Computed values

compound; case; theory; weight of Pb-centered 6p orbitals in the vertical-ionization hole orbital [%]; RMS radius of the orbital vacated by vertical ionization [Å]
gaseous PbMe; name: methyllead; ωB97M-V//ωB97X-D3(BJ); 95; 1.9